Calculated properties

[SOGGA] V3Al [Cmcm, #63]: ΔH_f = -0.1 eV atom⁻¹
[DFT (r2SCAN)] L21 TiCu2Al: ΔH_f = -0.3 eV atom⁻¹
[DFT-PBEsol] SnHgS2 [P3m1, #156]: ΔH_f = -0.3 eV atom⁻¹
[DFT (LDA)] Ca2MnI6 [R-3, #148]: ΔH_f = -1.5 eV atom⁻¹
[PET-OMat-S (machine-learned potential)] TaV3Ge8 [Immm]: ΔH_f = -0.1 eV atom⁻¹
[SCAN+rVV10] Ga6AlN3P4 [R3m, #160] (remark: doubtful: it includes the strain energy of another functional's geometry): ΔH_f = -0.3 eV atom⁻¹
[DFT (r2SCAN)] Au4Ga3Pb3 [P3m1, #156]: ΔH_f = -0.1 eV atom⁻¹
[DFT-PBEsol] TiNb3C2P2 [P3m1, #156]: ΔH_f = -1.0 eV atom⁻¹
[r2SCAN+D3(BJ)] AgNCO [Cm]: ΔH_f = 0.4 eV atom⁻¹
[DFT (r2SCAN)] CO2 phase III (remark: doubtful: it includes the strain energy of another functional's geometry): ΔH_f = -1.3 eV atom⁻¹
[r2SCAN+D3(BJ)] BaMgCu2P2 [P-3m1, #164] (remark: doubtful: it includes the strain energy of another functional's geometry): ΔH_f = -0.7 eV atom⁻¹
[DFT-PBEsol] Y4S3O4 [Amm2, #38]: ΔH_f = -3.0 eV atom⁻¹